Calculations on calcite-type GaBO3 with harmonic phonons in HSE06 (as a correction to r²SCAN's) yield a root-mean-square displacement of O along one axis at 298 K by HSE06 of 0.064 Å and a mean frequency of O's phonons by HSE06 of 558 cm⁻¹. Calculations on Tm2EuO4 (space group Pnma) with harmonic phonons in HSE06 (as a correction to r²SCAN's, with PBEsol+U's Born charges) yield a root-mean-square displacement of O along one axis at 298 K by HSE06 of 0.078 Å and a mean frequency of O's phonons by HSE06 of 386 cm⁻¹.